Calculated properties

- orthorhombic Au5PtRuFe (Pmm2): HSE06 net moment 0.75 μB/atom
- CrN (I4/mmm), +2% biaxial strain in the (110) plane: HSE06 net moment 0.00 μB/atom
- hexagonal ZnDySi (P-6m2): PBEsol net moment 1.62 μB/atom
- trigonal Ga2FeS4, spins ferromagnetic: HSE06 net moment 0.57 μB/atom
- tetragonal Al2Co2Ir2ReHf (P-4m2): r2SCAN net moment 0.28 μB/atom
- tetragonal VGeO4 (I-4): HSE06 net moment 0.17 μB/atom
- rhombohedral CuCo9WTa (R3m): HSE06 net moment 0.94 μB/atom
- rhombohedral V2NbTaO6 (R3), spins ferromagnetic: r2SCAN net moment 0.40 μB/atom
- SrCaIrGaO6 (Cm), +2% uniaxial strain along [001]: rMS-RPBEl net moment 0.20 μB/atom
- full-Heusler Ru2MnSb: LDA net moment 1.00 μB/atom
- rhombohedral Ni3Co3Ru (R3m), +0.75% biaxial strain in the (0001) plane: r2SCAN net moment 1.22 μB/atom
- Mn2AlB2 MAB phase (Cmmm), -2.4% biaxial strain in the (100) plane: LDA net moment 0.00 μB/atom
- rhombohedral VCr2CdO6 (R3), R3 order with 38% unlike pairs: r2SCAN net moment 0.70 μB/atom
- cubic RuTlNaF6 (F-43m): PBEsol net moment 0.22 μB/atom
- orthorhombic Ir2FeCr (Pmmm), +3% biaxial strain in the (001) plane: TM (remark: doubtful) net moment 0.38 μB/atom
- orthorhombic NiFe7 (Pmmm), -0.75% biaxial strain in the (001) plane: optPBE-vdW net moment 2.22 μB/atom